Relaxed structures from a DFT study of atomic Cl adsorbed on Si-terminated NbSi2(10-12) precovered with 13.7 F per nm²

They can include metastable forms and reference structures, such as a clean host or a free molecule. Learned potentials proposed many of the starting structures, and made any amorphous part.

A slab (ClF21Nb27Si60), relaxed in rev-vdW-DF2 with the first 45 atoms held:
109
Lattice="14.3393 0 0 -4.658 10.7008 0 0 0 22.5" pbc="T T F"
Si 10.837 1.617 6
Si 6.56 2.243 6.037
Si -0.275 5.184 6
Si 9.787 5.81 6.037
Si 2.952 8.751 6
Si -1.325 9.377 6.037
Si 13.782 0.504 6.487
Si 2.67 4.071 6.487
Si 5.897 7.638 6.487
Nb 8.364 0.541 6.881
Si 4.105 1.081 6.863
Nb 11.592 4.108 6.881
Si 7.332 4.648 6.863
Nb 0.479 7.674 6.881
Si 10.559 8.215 6.863
Nb 0.284 2.986 7.313
Nb 3.511 6.553 7.313
Nb 6.738 10.12 7.313
Nb 1.702 0.082 7.744
Nb 4.929 3.648 7.744
Nb 8.156 7.215 7.744
Si 9.119 3.031 7.763
Si -1.993 6.598 7.763
Si 1.234 10.165 7.763
Si 12.238 1.901 8.138
Si 1.126 5.468 8.138
Si 4.353 9.035 8.138
Si 6.803 2.023 8.588
Si 2.526 2.649 8.626
Si 10.03 5.59 8.588
Si 5.753 6.216 8.626
Si -1.082 9.157 8.588
Si 8.981 9.783 8.626
Si 9.748 0.911 9.076
Si -1.364 4.478 9.076
Si 1.863 8.045 9.076
Nb 4.331 0.947 9.47
Si 0.071 1.487 9.451
Nb 7.558 4.514 9.47
Si 3.298 5.054 9.451
Nb 10.785 8.081 9.47
Si 6.525 8.621 9.451
Nb 10.589 3.393 9.901
Nb -0.523 6.96 9.901
Nb 2.704 10.526 9.901
Nb 11.989 0.473 10.232
Nb 4.101 7.62 10.235
Si 5.088 3.42 10.33
Nb 0.902 4.072 10.34
Si 8.307 7.016 10.388
Si -2.797 10.541 10.403
Si 8.23 2.3 10.682
Si 11.443 5.878 10.739
Si 0.362 9.446 10.769
Si 2.771 2.388 11.152
Si 5.998 6.033 11.181
Si 9.2 9.555 11.232
Si 12.859 3.035 11.252
Si 1.767 6.627 11.269
Si 4.938 10.162 11.254
Si 5.713 1.337 11.629
Si 8.975 4.92 11.659
Si -2.14 8.415 11.672
Nb 3.557 4.882 11.993
Si 10.459 1.815 12.084
Si -0.774 5.518 12.109
Nb 6.697 8.482 12.132
Si 2.559 8.954 12.082
Nb 0.271 1.335 12.173
Nb 6.595 3.789 12.362
Nb 3.453 0.236 12.472
Nb 9.832 7.324 12.464
Si 12.306 0.191 12.776
Nb 7.946 0.823 12.793
Si 4.389 7.237 12.781
Si 1.24 3.794 12.914
Nb 11.243 4.384 12.854
Nb 0.147 7.979 12.859
Si 8.894 3.118 13.367
F 4.688 3.664 13.6
Si 3.206 2.474 13.716
F 6.736 5.218 14.088
Si -2.571 6.593 14.14
Si 7.173 6.877 14.131
F 9.912 8.867 14.147
Si 1.056 5.814 14.228
Si -3.885 10.47 14.182
F 9.298 0.119 14.408
F 12.669 3.651 14.383
F 8.804 6.587 14.387
Si 5.583 9.395 14.399
F -2.28 10.058 14.393
Si -0.712 2.263 14.477
F -1.3 7.643 14.511
Si 0.409 10.598 14.511
F 6.619 0.58 14.59
F 0.913 9.01 14.795
F 2.485 5.911 14.991
Cl 9.842 3.908 15.108
F 4.415 8.507 15.107
F 12.478 1.406 15.235
F 3.09 2.746 15.295
F 0.045 5.58 15.471
F 6.544 9.765 15.62
F 0.406 0.026 15.719
F 0.25 2.725 15.668
F 11.275 6.52 15.673
F 6.726 7.077 15.655
F 4.57 0.269 15.981

A slab (F21Nb27Si60), relaxed in rev-vdW-DF2 with the first 45 atoms held:
108
Lattice="14.3393 0 0 -4.658 10.7008 0 0 0 22.5" pbc="T T F"
Si 10.837 1.617 6
Si 6.56 2.243 6.037
Si -0.275 5.184 6
Si 9.787 5.81 6.037
Si 2.952 8.751 6
Si -1.325 9.377 6.037
Si 13.782 0.504 6.487
Si 2.67 4.071 6.487
Si 5.897 7.638 6.487
Nb 8.364 0.541 6.881
Si 4.105 1.081 6.863
Nb 11.592 4.108 6.881
Si 7.332 4.648 6.863
Nb 0.479 7.674 6.881
Si 10.559 8.215 6.863
Nb 0.284 2.986 7.313
Nb 3.511 6.553 7.313
Nb 6.738 10.12 7.313
Nb 1.702 0.082 7.744
Nb 4.929 3.648 7.744
Nb 8.156 7.215 7.744
Si 9.119 3.031 7.763
Si -1.993 6.598 7.763
Si 1.234 10.165 7.763
Si 12.238 1.901 8.138
Si 1.126 5.468 8.138
Si 4.353 9.035 8.138
Si 6.803 2.023 8.588
Si 2.526 2.649 8.626
Si 10.03 5.59 8.588
Si 5.753 6.216 8.626
Si -1.082 9.157 8.588
Si 8.981 9.783 8.626
Si 9.748 0.911 9.076
Si -1.364 4.478 9.076
Si 1.863 8.045 9.076
Nb 4.331 0.947 9.47
Si 0.071 1.487 9.451
Nb 7.558 4.514 9.47
Si 3.298 5.054 9.451
Nb 10.785 8.081 9.47
Si 6.525 8.621 9.451
Nb 10.589 3.393 9.901
Nb -0.523 6.96 9.901
Nb 2.704 10.526 9.901
Nb 12.007 0.48 10.276
Si 5.119 3.397 10.316
Nb 0.901 4.042 10.277
Nb 4.096 7.598 10.256
Si 8.309 7.031 10.404
Si -2.809 10.515 10.377
Si 8.213 2.305 10.684
Si 11.455 5.882 10.723
Si 0.352 9.427 10.739
Si 2.815 2.427 11.135
Si 6.004 6.05 11.197
Si 1.737 6.619 11.241
Si 4.927 10.162 11.241
Si 12.879 3.054 11.251
Si 9.23 9.584 11.285
Si 5.703 1.339 11.647
Si 8.956 4.937 11.639
Si -2.126 8.394 11.669
Nb 3.557 4.857 12.009
Si 10.378 1.86 12.063
Si 2.497 9.008 12.097
Nb 0.336 1.343 12.186
Si -0.717 5.494 12.206
Nb 6.688 8.497 12.162
Nb 3.432 0.217 12.422
Nb 6.535 3.818 12.398
Nb 9.845 7.34 12.476
Si 12.076 0.292 12.832
Nb 7.947 0.846 12.807
Si 1.133 3.962 12.815
Nb 11.205 4.38 12.778
Si 4.336 7.57 12.81
Nb 0.145 8.013 12.882
Si 8.853 3.175 13.394
F 4.797 3.874 13.541
Si 2.598 2.259 13.671
Si 13.164 1.956 14.147
Si 2.831 6.147 14.062
Si -2.525 6.521 14.089
F 6.745 5.319 14.152
Si 7.256 6.932 14.172
F 9.822 8.898 14.229
F -2.243 9.815 14.231
Si -3.806 10.429 14.202
F 9.28 0.081 14.423
F 12.302 3.39 14.411
F 8.881 6.539 14.363
Si 4.98 0.138 14.505
F 1.408 6.885 14.485
Si 5.721 9.465 14.5
F 6.584 0.686 14.601
F 9.686 3.942 14.634
F -1.179 7.431 14.569
F 0.693 9.226 14.795
F 2.686 2.696 15.223
F 4.7 8.574 15.395
F 3.368 5.751 15.509
F 11.314 6.298 15.61
F 6.712 10.04 15.626
F 13.189 1.619 15.707
F 6.942 7.208 15.719
F 0.793 0.046 15.764
F 4.505 0.577 15.965
